First-principles data

P at the Σ3 (111)[1-10] STGB in bcc Mo, interstitial, 5.82 solute atoms/nm²; r2SCAN + Landauer transport (remark: this method missed its lab check on pure metals' clean boundaries; the solute changed the boundary's structure; may not be converged); increase in resistance-area product over the clean boundary 0.404 fΩ m²; RA 1.19 fΩ m²; mean electron reflectivity 59.0 %; conductance per area from the Landauer formula 0.4956 ×10¹⁵ S/m²
Al substituting for Sc at the Σ3 (112)[1-10] symmetric tilt grain boundary in L12 Al3Sc, solute coverage 1.22 atoms/nm²; r2SCAN + Landauer transport (remark: this method missed its lab check on pure metals' clean boundaries; may not be converged); increase in resistance-area product over the clean boundary 0.020 fΩ m²; RA 1.80 fΩ m²; mean electron reflectivity 50.3 %; conductance per area from the Landauer formula 0.2795 ×10¹⁵ S/m²
interstitial B at the Σ3 (112)[1-10] symmetric tilt grain boundary in CsCl-type RuAl, solute coverage 1.15 atoms/nm²; PBEsol + Landauer transport (remark: the same calculation in r2SCAN missed its lab check on pure metals' clean boundaries; may not be converged); increase in resistance-area product over the clean boundary 0.036 fΩ m²; RA 0.658 fΩ m²; mean electron reflectivity 47.3 %; conductance per area from the Landauer formula 0.7195 ×10¹⁵ S/m²
C at the (10-11)[1-210] symmetric tilt boundary in hexagonal close-packed Ru, interstitial, 2.53 solute atoms/nm²; PBEsol + Landauer transport (remark: the same calculation in r2SCAN missed its lab check on pure metals' clean boundaries; may not be converged); increase in resistance-area product over the clean boundary 0.178 fΩ m²; RA 0.462 fΩ m²; mean electron reflectivity 42.7 %; conductance per area from the Landauer formula 0.9254 ×10¹⁵ S/m²
F at the Σ5 (210)[001] symmetric tilt grain boundary in fcc Rh, interstitial, 3.1 solute atoms per nm²; LAK + Landauer transport (remark: the same calculation in r2SCAN missed its lab check on pure metals' clean boundaries; the solute changed the boundary's structure); increase in resistance-area product over the clean boundary 0.182 fΩ m²; RA 0.484 fΩ m²; mean electron reflectivity 53.4 %; conductance per area from the Landauer formula 1.103 ×10¹⁵ S/m²
fcc Cu Σ5 (210)[001] symmetric tilt grain boundary with Mg segregant, substituted for Cu, areal solute concentration 7.0 atoms/nm²; PBEsol + Landauer transport (remark: the same calculation in r2SCAN missed its lab check on pure metals' clean boundaries; may not be converged); increase in resistance-area product over the clean boundary 0.088 fΩ m²; RA 0.227 fΩ m²; mean electron reflectivity 20.9 %; conductance per area from the Landauer formula 0.9188 ×10¹⁵ S/m²
Si solute at the Σ9 (221)[1-10] STGB in fcc Ir, interstitial, 1.13 solute atoms/nm²; r2SCAN + Landauer transport (remark: this method missed its lab check on pure metals' clean boundaries; may not be converged); increase in resistance-area product over the clean boundary 0.037 fΩ m²; RA 0.671 fΩ m²; mean electron reflectivity 56.8 %; conductance per area from the Landauer formula 0.8463 ×10¹⁵ S/m²
interstitial O solute at the Σ9 symmetric tilt grain boundary with boundary plane (221) and tilt axis [1-10] in the CsCl-type phase of NiAl, solute coverage 4.06 atoms/nm²; PBEsol + Landauer transport (remark: the same calculation in r2SCAN missed its lab check on pure metals' clean boundaries; a lower structure may exist; may not be converged); increase in resistance-area product over the clean boundary 0 fΩ m²; RA 1.06 fΩ m²; mean electron reflectivity 52.9 %; conductance per area from the Landauer formula 0.5003 ×10¹⁵ S/m²